Calculations on tetragonal Rh2TiSi (I4/mmm) with r²SCAN yield a shear modulus of 72 GPa and a Young's modulus of 196 GPa.